DFT results

Formula  Space group  Method  Result
Pb3Se6SnSr2  C2/m, #12  r2SCAN+rVV10  average atomic basin volume of strontium from Bader analysis 19.2 Å^3; average atomic basin volume of lead from Bader analysis 25.9 Å^3; average atomic basin volume of tin from Bader analysis 24.5 Å^3; average atomic basin volume of selenium from Bader analysis 35.0 Å^3
AuNb5Ta2  I4/mmm, #139  DFT (r2SCAN)  average atomic basin volume of tantalum from Bader analysis 18.4 Å^3; average atomic basin volume of niobium from Bader analysis 16.6 Å^3; average atomic basin volume of gold from Bader analysis 22.2 Å^3
Ir2NiO6  P321, #150  r2SCAN+U  average atomic basin volume of nickel from Bader analysis 7.6 Å^3; average atomic basin volume of iridium from Bader analysis 11.4 Å^3; average atomic basin volume of oxygen from Bader analysis 10.1 Å^3
C10H6Br2Cl2CuI2N2  C2/c, #15  r2SCAN+rVV10  average atomic basin volume of copper from Bader analysis 12.2 Å^3; average atomic basin volume of carbon from Bader analysis 10.5 Å^3; average atomic basin volume of nitrogen from Bader analysis 12.4 Å^3; average atomic basin volume of hydrogen from Bader analysis 5.8 Å^3; average atomic basin volume of iodine from Bader analysis 43.2 Å^3; average atomic basin volume of bromine from Bader analysis 35.0 Å^3
Fe4ZnGaC2  P-6m2  DFT (r2SCAN)  average atomic basin volume of iron from Bader analysis 9.8 Å^3; average atomic basin volume of zinc from Bader analysis 14.1 Å^3; average atomic basin volume of gallium from Bader analysis 14.2 Å^3; average atomic basin volume of carbon from Bader analysis 8.3 Å^3
ordered Cs0.5Na0.5AlCl4  R-3, #148  r2SCAN+rVV10  average atomic basin volume of cesium from Bader analysis 36.9 Å^3; average atomic basin volume of sodium from Bader analysis 9.4 Å^3; average atomic basin volume of aluminum from Bader analysis 4.5 Å^3; average atomic basin volume of chlorine from Bader analysis 34.2 Å^3
La2Ga6Sn  P-3m1  DFT (r2SCAN)  average atomic basin volume of lanthanum from Bader analysis 23.4 Å^3; average atomic basin volume of gallium from Bader analysis 20.3 Å^3; average atomic basin volume of tin from Bader analysis 25.6 Å^3
HfIrMgNi  F-43m, #216  DFT (r2SCAN)  average atomic basin volume of magnesium from Bader analysis 5.1 Å^3; average atomic basin volume of hafnium from Bader analysis 13.0 Å^3; average atomic basin volume of nickel from Bader analysis 16.8 Å^3; average atomic basin volume of iridium from Bader analysis 27.1 Å^3